Computed values

r²SCAN on HSE06 geometries gives the Ge–Zn complex (GeAl–ZnAl) in aluminum nitride (AlN) (charge +1, spin 1/2, about C1 symmetry, nucleus: Zn with 4 N at 1.95 to 2.22 Å, part of the defect, 2.22 Å from the atom with the most spin) (remark: the isotropic part lacks core polarization) an isotropic hyperfine coupling constant of ⁶⁷Zn of -43.7 MHz and a Zn-67 anisotropic HFCC A_dip (A∥ = A_iso + 2A_dip) of 8.89 MHz.
PBEsol on HSE06 geometries predicts that a Zn substitutional on Ti (ZnTi) in anatase titanium dioxide (charge -1, spin 1/2, about C2v symmetry, nucleus: Zn with 6 O at 2.01 to 2.21 Å, part of the defect, 2.21 Å from the atom with the most spin) (remark: this charge is never the stable one; the isotropic part lacks core polarization) has an isotropic hyperfine coupling constant of ⁶⁷Zn of -7.33 MHz and a Zn-67 anisotropic HFCC A_dip (A∥ = A_iso + 2A_dip) of -0.84 MHz.
HSE06 predicts that an Ir substitutional on Zn (IrZn) in zinc oxide (ZnO) (charge +1, spin 1, about Cs symmetry, nucleus: Zn with 4 O at 1.96 to 1.99 Å, 3.19 Å from the atom with the most spin, mean of 2 alike) (remark: the isotropic part lacks core polarization) has an isotropic hyperfine coupling constant of ⁶⁷Zn of -2.41 MHz and a Zn-67 anisotropic HFCC A_dip (A∥ = A_iso + 2A_dip) of -0.36 MHz.
DD-PBE0 on HSE06 geometries gives the Hf–Zn complex (HfGa–ZnGa) in β-gallium(III) oxide (charge +1, spin 1/2, on the Ga site with 4 O at a mean 1.84 Å and the Ga site with 6 O at a mean 2.00 Å, about C1 symmetry, nucleus: Zn with 4 O at 1.90 to 1.98 Å, part of the defect, 1.98 Å from the atom with the most spin) (remark: the isotropic part lacks core polarization) an isotropic hyperfine coupling constant of ⁶⁷Zn of -10.5 MHz and a Zn-67 anisotropic HFCC A_dip (A∥ = A_iso + 2A_dip) of -1.12 MHz.